Calculated properties

crystal	case	functional	remark	result
H/Si(110)	band of the Ge-H stretch of GeH bonded to Ge and two Si (2 modes per cell) at the reacting site before the step H* + H* → H2(g) (at two bonded surface atoms (Ge-H and Ge-H)), 1.3 nm² cell	r2SCAN+rVV10	not checked against measurements; this method's intensities are noisy on Si and Ge, and weak ones by twofold or more	IR intensity per cell with the field normal to the surface 31 km/mol
alpha-cristobalite SiO2 (101) surface carrying 4.9 × 10¹⁴ single silanols/cm²	band of the antisymmetric C-H stretch of CH3 bonded to Si (4 modes per cell) at the reacting site after the step O-H* + SiMe3Cl → O-SiMe2Cl* + CH4, 1.6 nm² cell	DFT (PBEsol)	not checked against measurements; the product may have lower forms	IR intensity per cell with the field normal to the surface 1.7 km/mol
β-phase Si3N4 (0001) surface with areal densities of 6.0 NH2/nm² and 6.0 NH/nm²	band of the N-H stretch of hydrogen-bonded NH2 bonded to two Si (the lower in wavenumber of 2 such; one mode per cell) at the reacting site before the step N-MoF5* + NH3 → N-MoF4(NH2)* + HF (earlier: MoF6 binds at N-H and loses F as HF; one surface proton had also moved), 1.5 nm² cell	DFT (PBEsol)	not checked against measurements	IR intensity per cell with the field normal to the surface 5.7 km/mol
hydroxylated m-HfO2(-111) surface (OH coverage: 2.3 nm⁻² terminal, 2.3 nm⁻² bridging)	band of the O-H stretch of hydrogen-bonded OH bonded to two Hf (2 modes per cell) at the reacting site before the step O-H* + SiMe3(NMe2) → O-SiMe3* + HNMe2, 1.3 nm² cell	DFT (PBEsol)	not checked against measurements	IR intensity per cell with the field normal to the surface 91 km/mol
clean AlN(10-10)	band of the N-H stretch of weakly hydrogen-bonded NH2 bonded to Al and N (one mode per cell) at the reacting site after the step N2H4(g) → N2H3* + H* (at two bonded surface atoms (bare Al and bare N)), 1.2 nm² cell	r2SCAN+rVV10	not checked against measurements; the product may have lower forms	IR intensity per cell with the field normal to the surface 11 km/mol
clean AlAs(110)	band of the bend of AsH bonded to Al and C (the higher in wavenumber of 2 such; one mode per cell) at the reacting site after the step AsH2C(CH3)3(g) → AsHC(CH3)3* + H* (at two bonded surface atoms (bare Al and bare As)), 1.4 nm² cell	DFT (PBEsol)	not checked against measurements; the product may have lower forms	IR intensity per cell with the field normal to the surface 4.3 km/mol
hydroxylated (0001) surface of α-Al2O3 at a bridging OH coverage of 15.3 nm⁻²	band of the wag of SiH2 bonded to Cl and O (mixed with the scissor of SiH2 bonded to Cl and O; bend of OH bonded to two Al; one mode per cell) at the reacting site after the step O-H* + SiH2Cl2 → O-SiH2Cl* + HCl, 1.4 nm² cell	rev-vdW-DF2	not checked against measurements; the product may have lower forms	IR intensity per cell with the field normal to the surface 11 km/mol
hydroxylated monoclinic ZrO2(-111), with 2.3 terminal OH, 2.3 bridging OH and 2.3 H2O per nm²	band of the O-H stretch of OH bonded to Zr (3 modes per cell), 1.3 nm² cell	DFT (PBEsol)	not checked against measurements	IR intensity per cell with the field normal to the surface 23 km/mol
H-passivated Si0.5Ge0.5(100)-2×1 surface with one H atom per dimer atom	band of the antisymmetric Hf-Cl stretch of Cl bonded to Hf (2 modes per cell) at the reacting site after the step Si-H* + HfCl4 → Si-HfCl3* + HCl, 1.2 nm² cell	DFT (PBEsol)	not checked against measurements; one random arrangement of the alloy; the product may have lower forms	IR intensity per cell with the field normal to the surface 2.0 km/mol
clean Si0.75Ge0.25(001)-2×1	band of the rock of SiH2 bonded to two Si (mixed with the motion of the slab's own bonds; torsion of SiH2 bonded to Si; the lower in wavenumber of 2 such; one mode per cell) at the reacting site after the step Si2H6(g) → Si2H5* + H* (at the two atoms of one dimer (bare Si and bare Si)), 2.4 nm² cell	DFT (PBEsol)	not checked against measurements; the product may have lower forms; less sure, as it couples to atoms that were held; rough, from few k-points	in-plane IR intensity per cell (x + y) 6.7 km/mol
Ge(111), with one H on each top Ge atom	band of the Ge-H stretch of GeH bonded to three Ge (9 modes per cell), 1.2 nm² cell	DFT (PBEsol)	not checked against measurements	IR intensity per cell with the field normal to the surface 190 km/mol
hydroxylated hexagonal La2O3(0001) surface with 10.0 OH/nm²	band of the bend of OH bonded to three La (the highest in wavenumber of 6 such; one mode per cell), 1.2 nm² cell	DFT (PBEsol)	not checked against measurements; one of several forms of this termination; rough, from few k-points	in-plane IR intensity per cell (x + y) 69 km/mol
adsorbate-free Ru(0001)	band of the Ru-C stretch of CH bonded to two C and Ru (mixed with the skeletal bend at CH bonded to two C and Ru; the higher in wavenumber of 2 such; one mode per cell) at the reacting site after the step aniline → NHPh* + H* (aniline dissociates at a bond to H), 1.0 nm² cell	r2SCAN+rVV10	not checked against measurements; the product may have lower forms	IR intensity per cell with the field normal to the surface 0.0 km/mol